First-principles data

According to RPBE, a Ta adatom on Ir(100) (remark: the same calculation in r2SCAN+rVV10 missed its lab check on barriers) has a surface migration energy by the hopping mechanism, easiest direction of 1.457 eV and an activation barrier for atomic exchange between the adatom and the surface layer of 1.119 eV.
According to RPBE, a lone Cu adatom on 3% biaxially compressed Al(111) (remark: not checked against measurements) has a surface migration energy by the hopping mechanism, easiest direction of 0.043 eV and an activation barrier for atomic exchange between the adatom and the surface layer of 0.522 eV.